Task: estimate the r2SCAN+SOC result for an Al dopant on a Ge site (Al_{Ge}) in Sn2GeSi9 (P3m1) (1/4 substitution).
Answer: density of states within about 0.4 eV of the Fermi level 0.086 states/eV per atom